{"formula": "BaSrTi2O6", "sg": "Pm", "xc": "PBEsol", "atomic volume [Å3/atom]": 12.3}
{"formula": "Mg3Zn5Te8", "sg": "Pm", "xc": "HSE06@PBE", "calculated direct gap Eg,dir [eV]": 2.204}
{"formula": "KIn2Cl3", "sg": "Immm", "xc": "LDA", "formation energy per atom [eV per atom]": -1.38}
{"formula": "AgAuBi2", "sg": "Immm", "xc": "PBE", "remark": "without LO-TO splitting", "top zone-centre optical mode [1/cm]": 146}
{"formula": "RhCo3", "sg": "Cmc21", "xc": "SevenNet-0 (machine-learned potential)", "formation energy per atom [eV per atom]": 0.03}
{"formula": "HfZr4O10", "sg": "I4/m", "xc": "PBE", "remark": "doubtful", "hole effective mass (harmonic mean over directions) [m_0]": 0.715}
{"formula": "SnGe2Si3N8", "sg": "Pm", "xc": "PET-OMat-S (machine-learned potential)", "compression modulus [GPa]": 154}
{"formula": "Sn2Pt3Se10", "sg": "P-3m1", "xc": "r2SCAN+rVV10", "electronic DOS in a window of about ±0.4 eV centered on the Fermi energy [states/eV per atom]": 0.152}